First-principles data

We ran DD-RSH-CAM on the N interstitial in clausthalite (lead(II) selenide) and found that its distance from the N atom to its nearest neighbour, Se (charge -1) is 1.85 Å.